Calculated properties

Compound; Case; Method; Work function φ [eV]
B1 ScSe(110); t_film = 9.5 Å; DFT-LDA; 3.36